First-principles data

orthorhombic GaRh6V5 (#71) by DFT (r2SCAN) → Vzz(Ga) 1.19 ×10²¹ V/m², ηQ(Ga) 0.81, absolute value of the nuclear quadrupole coupling constant of gallium 4.91 MHz, highest Ga NQR frequency 2.71 MHz
orthorhombic Ba5O2P2 (#46) by r2SCAN+rVV10 → Vzz(P) -1.08 ×10²¹ V/m², ηQ(P) 0.83
rhombohedral Al2CuFe2 (#166) by DFT (r2SCAN) → Vzz(Fe) 1.65 ×10²¹ V/m², ηQ(Fe) 0.00, Vzz(Cu) -4.42 ×10²¹ V/m², ηQ(Cu) 0.00, absolute value of the nuclear quadrupole coupling constant of copper 23.5 MHz, highest Cu NQR frequency 11.8 MHz
orthorhombic Ag2Au3Sr (#63) by DFT (r2SCAN) → Vzz(Sr) 3.40 ×10²¹ V/m², ηQ(Sr) 0.68, absolute value of the nuclear quadrupole coupling constant of strontium 25.1 MHz, highest Sr NQR frequency 4.02 MHz, Vzz(Ag) -4.82 ×10²¹ V/m², ηQ(Ag) 0.84
triclinic Br2Ca3O4Si (#2) by DFT (r2SCAN) → Vzz(Si) 1.77 ×10²¹ V/m², ηQ(Si) 0.20
orthorhombic Ga3TiV2 (#65) by DFT (r2SCAN) → Vzz(Ti) 2.59 ×10²¹ V/m², ηQ(Ti) 0.10, absolute value of the nuclear quadrupole coupling constant of titanium 15.5 MHz, highest Ti NQR frequency 3.31 MHz, Vzz(V) 1.93 ×10²¹ V/m², ηQ(V) 0.15
monoclinic AgEuO8W2 (#12) by DFT (r2SCAN) → Vzz(Ag) -7.16 ×10²¹ V/m², ηQ(Ag) 0.30
orthorhombic Ca2LaN4V (#31) by DFT (r2SCAN) → Vzz(Ca) -2.43 ×10²¹ V/m², ηQ(Ca) 0.76, absolute value of the nuclear quadrupole coupling constant of calcium 2.39 MHz, highest Ca NQR frequency 0.481 MHz, Vzz(La) 2.85 ×10²¹ V/m², ηQ(La) 0.76
FeCoGaAl (I-4m2) by DFT (r2SCAN) → Vzz(Fe) -2.87 ×10²¹ V/m², ηQ(Fe) 0.00, Vzz(Co) 4.01 ×10²¹ V/m², ηQ(Co) 0.00, absolute value of the nuclear quadrupole coupling constant of cobalt 40.7 MHz, highest Co NQR frequency 8.73 MHz
tetragonal NbO6Sr2Ti (#123) by r2SCAN+U → Vzz(Sr) 0.35 ×10²¹ V/m², ηQ(Sr) 0.00, absolute value of the nuclear quadrupole coupling constant of strontium 2.55 MHz, highest Sr NQR frequency 0.425 MHz, Vzz(Ti) -1.20 ×10²¹ V/m², ηQ(Ti) 0.00
orthorhombic AgIn3La2Pt2Y (#38) by DFT (r2SCAN) → Vzz(Ag) 3.08 ×10²¹ V/m², ηQ(Ag) 0.14
orthorhombic Al4Ni2Sc (#62) by DFT (r2SCAN) → Vzz(Sc) 2.14 ×10²¹ V/m², ηQ(Sc) 0.33, absolute value of the nuclear quadrupole coupling constant of scandium 11.4 MHz, highest Sc NQR frequency 2.41 MHz